DFT results

1. O6PtSc2Sn (P-6m2): PBEsol average volume per atom 12.5 Å^3/atom